Calculated properties

amorphous InGaZnO4 of low density (5.53 g/cm³), O atom (bonded to 2 In and 1 Zn; 3.66 Å from the defect) at an O vacancy (charge +2; the missing O was bonded to 1 Ga and 3 Zn; nearest metals Ga at 2.3 Å, Zn at 2.6 Å, Zn at 3.1 Å, Zn at 3.5 Å and Ga at 3.6 Å) by r2SCAN (remark: not checked against measurements; a learned potential made the glass; without the cell's charged background, about 0.2 eV higher per unit of positive charge; with the core hole its sign may differ) → initial-state contribution to the O 1s binding energy shift from the average over O atoms in the defect-free film -0.37 eV, ΔE_B(O 1s, initial state) with respect to the same site in the defect-free cell -0.09 eV